Calculated properties

CSn3O8 [R3m]
functional: MACE-MPA-0 (machine-learned potential)
V/N: 23.1 Å³/atom

TiSiO4 [P4122]
functional: PBE+U
V/N: 20.9 Å³/atom